formula	symmetry	case	functional	remark	result
Ni substituting for Al at the Σ3 (111)[1-10] symmetric tilt grain boundary in CsCl-type NiAl	-	one antisite atom per 0.57 nm²	DFT (PBEsol)	not checked against measurements	segregation energy at the free surface minus that at the interface per antisite atom (both negative if bound), for the most stable site on either fracture surface -0.15 eV
Mo(N(CH3)2)4 adsorbed on Si-terminated tetragonal MoSi2(112) precovered with 6.1 Cl per nm²	-	cell cross-section 1.65 nm^2	RPBE//rev-vdW-DF2	the same calculation in rev-vdW-DF2 missed its lab check on clean surfaces; the surface itself rearranges; includes a transfer of charge that depends on the cell, and is probably overstated; the search may have missed a lower arrangement of the layer; may include a further rebuilding of the surface	adsorption energy E_ads (negative = bound) -0.49 eV
SiCl4 adsorbed on fluorinated MgO(111), with 13.1 bridging F per nm²	-	coverage 1.09 per nm², intact	r2SCAN+rVV10	not checked against measurements	adsorption energy (negative if bound) -0.34 eV
[Fe(SO₃)(H₂O)₅]⁺ cation in water	-	octahedral, sextet, ligand bound by 1 O; ligand, in any protonation state: sulfite	B3LYP-D4/C-PCM with 12 explicit outer waters	-	average Fe–O bond distance to the ligand 1.942 Å; average Fe–Ow bond distance 2.063 Å; number of hydrogen bonds accepted from the solute by outer-shell water molecules 8; number of H-bonds accepted by the solute from the outer waters 4
the second intermediate in the aqueous cleavage of the Si-O bond of Si(OH)F2-OH by F⁻	-	3 further explicit waters, etchant at 1 mol/L, associative path; at this point: adduct	ωB97M-V/SMD//B3LYP-D4	-	Wiberg bond index of the Si–O bond to the leaving group 0.57; intrinsic atomic orbital (IAO) charge on the Si center 1.94 e; IAO charge on the leaving O -0.90 e
bare molybdenum(110)	-	reaction MoCl5 → MoCl4* + Cl* at a full inhibitor layer of hexafluoroacetylacetone (enol) (bound by Hhfac → C5HO2F6* + ½ H2; 2.6 per nm²), less one molecule per cell,, simulation cell cross-section 1.54 nm²	r2SCAN+rVV10	not checked against measurements; other bonds change too	reaction energy to the adsorbed products, relative to the separated reactants -5.68 eV
LiAl	Fd-3m	randomly placed Al atoms on Li sites, 6.2 per 100 lattice sites, or 12% of the Li sites, atoms at rest, averaged over directions	r2SCAN + Kubo-Greenwood on PBEsol geometries	not checked against measurements; over 15% unsure, as the sampled cells differ; a cell changed shape, which a film might not allow	residual electrical resistivity 80.9 micro-ohm cm; residual electrical resistivity normalized by defect concentration 13 μΩ cm per % of sites
cleavage of the Si-O bond in SiH₂(SiH₃)-OH (Si cluster model) by aqueous H₃PO₄	-	3 extra explicit H2O, [etchant] = 1 M, associative pathway	ωB97M-V/SMD//B3LYP-D4	this method missed its lab check	gas-phase electronic energy component of the Gibbs free energy of activation at 25 °C -59.7 kJ mol⁻¹; continuum solvation component of the Gibbs free energy barrier at 25 °C 59.6 kJ mol⁻¹; zero-point vibrational energy (ZPVE) contribution to the Gibbs energy of activation at 25 °C 2.1 kJ mol⁻¹; ΔH_therm contribution to ΔG‡(25 °C) -0.3 kJ mol⁻¹; entropic contribution (−TΔS‡) to the Gibbs free energy of activation at 25 °C 51.0 kJ mol⁻¹
SiH3Cl adsorbed on Si-terminated ZrSi2(021) (axes c < a < b)	-	-	rev-vdW-DF2	this method missed its lab check on binding energies	Gibbs adsorption energy within the harmonic approximation at 200 °C and 10 Pa 0.66 eV; Gibbs adsorption energy within the harmonic approximation at 300 °C and 10 Pa 0.89 eV; Gibbs adsorption energy within the harmonic approximation at 400 °C and 10 Pa 1.11 eV
amorphous In-Ga-Zn oxide (In:Ga:Zn = 10:1:1)	-	O atom (neighbours Zn at 1.88 Å (which has 3 O), In at 2.10 Å (5 O), In at 2.17 Å (6 O); 2.61 Å from the defect) at interstitial H (charge -1; as H on metal; nearest metals In at 1.8 Å, In at 2.0 Å, Ga at 3.2 Å, In at 3.3 Å and Zn at 3.5 Å)	HSE06 on r2SCAN geometries	such values missed their lab check; a learned potential made the glass; usually not the lowest form at this charge	¹⁷O quadrupolar coupling constant C_Q 5.64 MHz; EFG asymmetry parameter η 0.29
interstitial H near the Al₂O₃/GaN(0001) interface	-	2.5 Å into the GaN from interface 1, the Ga face, (0001), of GaN against Al2O3, bonded to 1 N at charge +1, bonded to 2 Ga at charge -1, Fermi level at the VBM of GaN, against H2 molecules	HISS	one site in one model; not checked against measurements	ΔEf, charge state 0 3.06 eV; ΔEf, charge state -1 5.26 eV
dissociative attachment of a free electron to TiCl₃I (gas phase, products TiCl₃⁻ and I)	-	-	r2SCAN-D4//ωB97X-D3(BJ)	not checked against measurements	thermochemical onset at 0 K 0.85 eV
gas-phase reaction GaCl2(NEtMe) → GaHCl2 + MeN=CHMe	-	-	ωB97M-V//PBE0-D3(BJ)	not checked against measurements	heat of reaction at 298 K (ΔH, negative if exothermic) 108.4 kJ mol⁻¹; reaction free energy at 298 K and 1 bar 59 kJ mol⁻¹; reaction free energy at 500 K and 1 bar 24 kJ mol⁻¹; reaction free energy at 700 K and 1 bar -12 kJ mol⁻¹
the reactant complex of the gas-phase reaction Zr(N(CH3)2)4 + Si(OH)(NH2)3 → Zr(OSi(NH2)3)(N(CH3)2)3 + HN(CH3)2	-	singlet; second reactant: a molecular model of a silanol on nitride; surface modeled: silicon nitride	PBE0-D3(BJ)//ωB97X-D3(BJ)	not checked against measurements	ΔH(298 K) relative to separated reactants -66.2 kJ mol⁻¹
W monomer on Ru(0001) with a quarter of the first-layer atoms replaced by In	-	-	transition-state theory on r2SCAN+rVV10 with PBEsol's prefactor	not checked against measurements; the slab's magnetism may be an artefact; the added element's arrangement is assumed; the prefactor is assumed, and may be tenfold off	site-exchange rate per path with a top-layer atom, 25 °C 2.4e-29 s⁻¹; site-exchange rate per path with a top-layer atom, 100 °C 4.4e-21 s⁻¹; site-exchange rate per path with a top-layer atom, 250 °C 1.2e-11 s⁻¹; site-exchange rate per path with a top-layer atom, 400 °C 1.9e-06 s⁻¹
amorphous MoO₃ slab with a surface OH density of 4.1 per nm², modeling the native oxide on molybdenum	-	H2O adsorbed on a full inhibitor layer of (dimethylamino)trimethylsilane (bound by SiMe3(NMe2) + H* → SiC3H9* + C2H7N; 2.7 per nm²), simulation cell cross-section 1.46 nm²	r2SCAN+rVV10	this method missed its lab check on layers' densities and losses; one patch of a glass that a learned potential made	E_ads of the molecule (negative = bound) -0.44 eV
formation of the MoBr₂⁺/O⁻ ion pair in electron collisions with free MoOBr₂ molecules	-	-	r2SCAN-D4//ωB97X-D3(BJ)	not checked against measurements	thermochemical onset at 0 K 13.57 eV
the gas-phase dissociative ionization e⁻ + GeCl2(NH2) → GeCl(NH2)⁺ + Cl + 2 e⁻	-	-	ωB97M-V//ωB97X-D3(BJ)	not checked against measurements	thermochemical onset at 0 K 11.40 eV
Al-doped polar orthorhombic HfO₂ (Pca2₁) with Al on 6.25% of cation sites and charge-compensating vacancies on 1.56% of O sites	-	epitaxial constraint: polar phase (111), biaxial strain +2%, orientation of lowest energy for this phase, 1 SQS, Hf₃₀Al₂O₆₃	r2SCAN+rVV10	not checked against measurements	ΔE relative to the polar Pca2_1 film 0.0 meV per formula unit
CH₂CO on δ-Ni₂Si(100), Ni-terminated, in the b < a < c axis setting	-	-	detailed balance with unit sticking on rev-vdW-DF2	this method missed its lab check on binding energies	log₁₀ of the desorption rate coefficient in s⁻¹ at 200 °C 3.0; log₁₀ of the desorption rate coefficient in s⁻¹ at 300 °C 5.5; log₁₀ of the desorption rate coefficient in s⁻¹ at 400 °C 7.2
InGaZnO₄ in the amorphous phase	-	O atom (bonded to 3 In and 1 Ga; 3.01 Å from the defect) at an O vacancy (charge 0; the missing O was bonded to 2 Ga and 1 Zn; nearest metals Ga at 2.3 Å, Zn at 2.7 Å, Ga at 3.1 Å, Ga at 3.2 Å and Zn at 3.5 Å)	LAK on r2SCAN geometries	such values missed their lab check; a learned potential made the glass; includes a lasting rearrangement of the glass	¹⁷O quadrupolar coupling constant C_Q 2.34 MHz
otherwise H-covered Si(110)	-	band of the bend of SiH bonded to Ge and two Si (mixed with the bend of SiH bonded to three Si; 2 modes per cell) at the reacting site after the step Cl* + H* → HCl(g) (at two bonded surface atoms (Si-Cl and Ge-H)), 1.3 nm² cell	r2SCAN+rVV10	not checked against measurements; this method's intensities are noisy on Si and Ge, and weak ones by twofold or more; the product may have lower forms	infrared intensity per cell for polarization perpendicular to the surface 1.9 km/mol
Cl* + NH₃* → HCl* + NH₂* on Al-terminated RuAl(100)	-	-	r2SCAN+rVV10//rev-vdW-DF2	the same calculation in rev-vdW-DF2 missed its lab check; a lower minimum lies just before the saddle	barrier height from the separately adsorbed reactants 1.78 eV
SiO₂ etching by aqueous HF₂⁻ plus NH₄⁺ (cluster Si(OH)₂F-OSi(OH)₃, Si-O bond broken)	-	reactants plus 3 explicit H2O, preformed etchant complex conc. 1 M, associative mechanism	PBE0-D3(BJ)/SMD//B3LYP-D4	this method missed its lab check	Gibbs free energy of the reactant complex relative to the separated reactants at 25 °C -1.5 kJ mol⁻¹; relative Gibbs energy of TS1 (Si-F formation, 25 °C, separated reactants taken as zero) 23.7 kJ mol⁻¹; ΔG(INT1, adduct) at 25 °C relative to separated reactants 8.7 kJ mol⁻¹; free energy of intermediate 2 (an adduct) with respect to the isolated reactants at 25 °C 38.3 kJ mol⁻¹; G(TS3, Si-O breaking) − ΣG(isolated reactants) at 25 °C 43.4 kJ mol⁻¹; relative Gibbs energy of the post-reaction complex (25 °C, separated reactants as zero) -7.4 kJ mol⁻¹
CH₃C/NiSi₂(111) adlayer system with Si termination	-	cell cross-section 1.15 nm^2	rev-vdW-DF2	the surface itself rearranges; lies above a mixture of thinner and denser layers in rev-vdW-DF2	WF at 3.5 per nm² 4.14 eV; average QTAIM (Bader) charge per adsorbate at 3.5 nm⁻² -1.43 e
bixbyite In₂O₃	Ia3̄	Feᵢ, defect density 1e20 cm-3, +3 charge state, 5 unpaired spins, electron-phonon scattering not included	PBEsol (partly with r2SCAN force constants) + T-matrix and Boltzmann transport	the same calculation in r2SCAN missed its lab check on dopants that give free carriers; the defect's scattering is probably a little low; leaves out scattering by the defect's spin or reorientation; rough, as an atom is too loosely held to be harmonic	LTC at 300 K with a 20 nm boundary MFP 2.72 W/(m·K); LTC at 300 K with a 100 nm boundary MFP 3.61 W/(m·K); LTC at 300 K with a 1000 nm boundary MFP 4.65 W/(m·K)
an adlayer of atomic I on Si-terminated MnP-type RhSi(011) (axes b < a < c)	-	1.58 nm² cell	r2SCAN+rVV10//rev-vdW-DF2	not checked against measurements; lies above a mixture of thinner and denser layers in rev-vdW-DF2	adlayer formation energy per adsorbate at 8.2/nm², with gas-phase I2 as the reference state -1.29 eV; adlayer formation energy per adsorbate at 8.8/nm², with gas-phase I2 as the reference state -1.20 eV
thermal ALD cycle IrH(PF₃)₄ / purge / CH₃CH(CH₃)OH / purge for Ir on Ir(111)	-	doses: 10 Pa for 2 s then 100 Pa for 10 s, with 5 s purges	a mean-field microkinetic model on rev-vdW-DF2 (worse than guessing on published processes)	this model missed its lab check; no growth of Ir; that may be false, as this functional puts deposition too far uphill	net Ir GPC at 100 °C 0.00 atoms/nm²
gas-phase reaction cod → cyclo[CH2CH2CHCHCH2CHCHCH] + H	-	cod: 1,5-cyclooctadiene	a collision-limit estimate on ωB97M(2)//PBE0-D3(BJ) with Lindemann falloff	not checked against measurements	log10(k_max / s⁻¹) at 300 °C in 100 Pa N₂, with k_max an upper bound on the rate constant -15.5
P21/c-phase ZrO₂ with 6.25% of the cation sites taken by Y and 3.12% of the anion sites taken by F	-	stress-free, Zr₃₀Y₂O₆₂F₂ SQS supercell, one configuration	r2SCAN+rVV10	not checked against measurements	shortest cell edge in the pseudocubic setting 5.159 Å; intermediate pseudocubic lattice constant 5.232 Å; long-axis lattice parameter of the pseudocubic cell 5.325 Å
gaseous CClBrI	-	name: bromochloroiodomethyl radical	B2GP-PLYP-D3(BJ)//ωB97X-D3(BJ)	not checked against measurements	vertical ionization potential 7.88 eV; vertical electron affinity (VEA) 0.98 eV; adiabatic electron affinity (EA_a) 2.21 eV; anion vertical electron detachment energy (VEDE) 3.10 eV
adsorption system AlH₃(N(CH₃)₃) on tungsten (110)	-	-	rev-vdW-DF2	this method missed its lab check on binding energies	Gibbs adsorption energy within the harmonic approximation at 200 °C and 10 Pa -2.46 eV; Gibbs adsorption energy within the harmonic approximation at 300 °C and 10 Pa -2.18 eV; Gibbs adsorption energy within the harmonic approximation at 400 °C and 10 Pa -1.91 eV